Within r2SCAN, HfMnRuTi [F-43m, no. 216] is found to have a logarithmic volume derivative of the magnetic moment of 8.79 and a bulk modulus of 138 GPa. Within r2SCAN, EuHgSn [P63mc, no. 186] is found to have a logarithmic volume derivative of the magnetic moment of -0.01 and a bulk modulus of 45.4 GPa. Within r2SCAN, BaIrO2 [Cmcm, no. 63] is found to have a logarithmic volume derivative of the magnetic moment of 0.92 and a bulk modulus of 85.2 GPa. Within r2SCAN, Mn4Co8Ga3As [R-3m] is found to have a logarithmic volume derivative of the magnetic moment of 0.64 and a bulk modulus of 197 GPa. Within r2SCAN, MgPdY4 [F-43m, no. 216] is found to have a logarithmic volume derivative of the magnetic moment of 12.0 and a bulk modulus of 50.8 GPa. HfVO4 [I41md] was studied in r2SCAN+U, where its logarithmic volume derivative of the magnetic moment equals 0.89 and its bulk modulus equals 172 GPa. Fe2O4Y [C2/m, no. 12] was studied in r2SCAN+U, where its logarithmic volume derivative of the magnetic moment equals 0.07 and its bulk modulus equals 159 GPa. Mn3Pd12Pt [P4/mmm, no. 123] was studied in r2SCAN, where its logarithmic volume derivative of the magnetic moment equals 0.33 and its bulk modulus equals 172 GPa.